Calculated properties

amorphous In-Ga-Zn-O (In:Ga:Zn = 1:1:4), O atom (bonded to 1 In, 1 Ga and 1 Zn; 3.95 Å from the defect) at interstitial H (charge -1; as a hydroxyl; nearest metals Zn at 2.4 Å, Ga at 2.6 Å, Zn at 2.6 Å, Ga at 2.7 Å and Zn at 2.8 Å) by HSE06 on r²SCAN geometries (remark: such values missed their lab check; a learned potential made the glass; the structure isn't a minimum in HSE06; it may ionize in a larger cell; metals trap two of the electrons, and in HSE06 such forms are almost never as stable as charge +1; includes a lasting rearrangement of the glass) → quadrupole coupling C_Q of ¹⁷O 3.89 MHz
In2O3 in the amorphous state, O atom (bonded to 3 In; 2.66 Å from the defect) at an O vacancy holding two H (charge 0; as two H on metals; the missing O was bonded to 4 In; nearest metals In at 2.0 Å, In at 2.2 Å, In at 2.3 Å, In at 2.4 Å and In at 3.3 Å) by r²SCAN (remark: such values missed their lab check; a learned potential made the glass) → quadrupole coupling C_Q of ¹⁷O 5.00 MHz, field-gradient asymmetry η 0.80
tungsten disilicide in I4/mmm, phosphorus at an interstitial site, energetically preferred site, P surrounded by 4 Si and 3 W, off-site Si host atoms, with respect to the isolated P2 molecule by r²SCAN (remark: not checked against measurements) → solution energy (without zero-point energy) 5.66 eV, solution energy (with zero-point energy) 5.72 eV
gaseous GeH(OMe)3, name: trimethoxygermane by binary-encounter-Bethe (BEB) theory on G0W0 levels//ωB97X-D3(BJ) (remark: this method missed its lab check) → peak total electron-impact ionization cross section 17.7 Å²
fivefold site of ScF3(100), reaction Sc* + 3 F* + NMe3(g) → Sc vacancy + ScF3(NMe3)(g) at a top Sc atom (originally bonded to 5 F), simulation cell with a 1.62 nm² cross-section parallel to the surface by RPBE//r²SCAN+rVV10 (remark: not checked against measurements; includes a rearrangement of the surface; the vacancy's form may be peculiar to r2SCAN+rVV10) → overall reaction energy per atom removed 3.43 eV
a-Al2O3 (7.2 OH/nm²), C atom (bonded to H, O and 2 C; one of 4 alike) of intact adsorbed Hf(OiPr)4, 0.45 nm⁻² coverage by r²SCAN on r²SCAN+rVV10 geometries (remark: one small patch, and a learned potential made the glass; the surface is metastable, as it has a lower form) → Bader charge of C (ground state) 0.60 e, Bader charge of C (with the core hole, counting its charge) -0.51 e, adsorbate's gain of Bader electrons with the core hole (which overstates the charge transfer) 0.07, range of the initial-state C 1s shifts over the like atoms (highest less lowest) 0.57 eV
stibnite Sb2S3 in Pnma, interstitial Al, with chemical potentials relative to the elements of 0 eV for Al by r²SCAN+rVV10 with HSE06 band edges (remark: a lower state may be missing; not checked against measurements) → formation energy with Fermi level at valence band top (charge +3) -4.15 eV, formation energy with Fermi level at valence band top (charge +2) -2.89 eV, formation energy with Fermi level at valence band top (charge +1) -2.09 eV, formation energy with Fermi level in mid gap -1.41 eV
β-Si3N4(0001) with 6.0 NH2 and 6.0 NH per nm², band of the N-H stretch of weakly hydrogen-bonded NH bonded to two Si (one mode per cell) at the reacting site after the step N-H* + Ru(EtCp)(dmpd) → N-Ru(EtCp)* + Hdmpd (dmpd = 2,4-dimethylpentadienyl), 1.5 nm² cell by rev-vdW-DF2 (remark: such values missed their lab check in r2SCAN+rVV10; the product may have lower forms) → harmonic wavenumber 3269 cm-1
Ga2O3 in the amorphous state, O atom (bonded to 3 Ga; 3.39 Å from the defect) at interstitial H (charge -1; as a hydroxyl; nearest metals Ga at 2.4 Å, Ga at 2.6 Å, Ga at 2.8 Å, Ga at 2.8 Å and Ga at 2.9 Å) by r²SCAN (remark: such values missed their lab check; a learned potential made the glass; metals trap two of the electrons) → quadrupole coupling C_Q of ¹⁷O 5.78 MHz, field-gradient asymmetry η 0.61
amorphous In-Ga-Zn oxide (In:Ga:Zn = 1:4:1), O atom (neighbours Ga at 1.80 Å (which has 4 O), Ga at 1.81 Å (4 O), Ga at 2.03 Å (6 O)), defect-free, quenched sample 6, 1 eV broadening, energy scale calibrated to ZnO's measured peak by r²SCAN with a full core hole (remark: such values missed their lab check; a learned potential made the glass) → onset of the O K-edge absorption (where the cross-section reaches 0.25 Mb) 532.60 eV, centroid of the O K-edge absorption (over 528 to 548 eV) 538.87 eV, peak energy of the O K-edge absorption (1st of 2 peaks) 535.3 eV, peak energy of the O K-edge absorption (2nd of 2 peaks) 539.7 eV
Ge(111), with one H on each top Ge atom, etch step (*Ge)3GeBr + H2O(g) → (*Ge)2GeBr(OH) + *GeH (H2O breaking the Ge-Ge back bond), 1.25 nm² cell by HSE06-D3(BJ)//r²SCAN+rVV10 (remark: r2SCAN+rVV10 missed its lab check on barriers) → activation barrier (from the adsorbed state) 2.46 eV, transition-state energy (relative to the separated reactants) 2.24 eV, reverse barrier 1.22 eV
NiCl2 + SiH2Cl2 → Ni(SiHCl2)Cl + HCl (silylation, gas phase) by ωB97M-V//ωB97X-D3(BJ) (remark: not checked against measurements) → activation enthalpy at 298 K (from separated reactants, triplet path) 111.1 kJ/mol
unsupported 6-cation-layer (100) slab cleaved from ferroelectric o-Hf0.5Zr0.5O2 (Pca21), polar axis c, Hf and Zr in alternate planes, 1×2 cell, bare, doped with 1 Ce for Hf per 51 Å² cell, dopants in the second cation layer at the face with the lower vacuum level before doping by r²SCAN+rVV10 (remark: this method missed its lab check) → segregation energy from the film's middle (negative if favorable) -0.072 eV per Ce
HCl/Si(100) at a coverage of 0.8 HCl per nm² (starting from the clean p(2×2) buckled-dimer surface), recoil ejection of H from the surface, T = 0 K, cell area A = 1.18 nm², outward recoil ⊥ surface, H bound to 1 surface Si, height −0.49 Å relative to the topmost atom by r²SCAN (remark: this method missed its lab check on differences between elements' cohesive energies) → frozen-atom removal energy (to take neutral H far away with every atom frozen) 3.48 eV
the reaction SiH3CH3* → CH3* + SiH3* on Si-terminated tetragonal MoSi2(112) precovered with 2.4 (CH3)3CN per nm², 1.65 nm² cell by RPBE//rev-vdW-DF2 (remark: not checked against measurements) → reaction energy (each species adsorbed separately) 0.30 eV
amorphous InGaZnO4 generated with a cooling rate of 3 K/ps, O atom (bonded to 1 In, 1 Ga and 1 Zn; 2.61 Å from the defect) at interstitial H (charge -1; as a hydroxyl; nearest metals Ga at 2.3 Å, Zn at 2.4 Å, Zn at 2.5 Å, Zn at 2.6 Å and In at 2.6 Å) by r²SCAN (remark: not checked against measurements; a learned potential made the glass; it may ionize in a larger cell; metals trap two of the electrons, and in HSE06 such forms are almost never as stable as charge +1; without the cell's charged background, about 0.2 eV higher per unit of positive charge; with the core hole its sign may differ) → initial-state O 1s binding-energy shift (relative to its element's mean in the defect-free film) -0.23 eV, initial-state O 1s binding-energy shift (relative to the same atom without the defect) 0.07 eV